Computed values

The (0001) surface plane of hexagonal Bi2AlHf4N2 (P6_3/mmc) was studied in r2SCAN+rVV10, where its surface formation energy equals 0.2 J m-2.